Calculated properties

formula, method, remark, activation energy (Ea) relative to the adsorbed reactant state [eV]
elementary step CCN* + * → CN* + C* on Ru(0001), rev-vdW-DF2, this method missed its lab check, 0.81
dissociation of adsorbed BHOC(CF3)(CHC(CF3)(O)) into adsorbed BOC(CF3)(CHC(CF3)(O)) and an adsorbed H atom on the (211) surface of Ir, rev-vdW-DF2, this method missed its lab check, 0.54